DFT results

Co substitution for Al at the Al-terminated θ-CuAl2(001) ∥ Ta-terminated WC-type TaN(0001) CSL interface (interfacial solute density of one atom per 1.08 nm², 3:15 surface cells in coincidence at 15°, TaN side strained by 0.1% and -3.7%) was studied in r2SCAN (remark: not checked against measurements; an idealized interface, with no sites tried inside the TaN; a lower, rearranged form isn't counted; the host has moments that may be an artifact; the conductor would break within itself first; the fracture surfaces are metastable), where its substitutional-solute segregation energy to the CuAl2 fracture surface from bulk CuAl2 (negative for favorable segregation) equals -1.96 eV.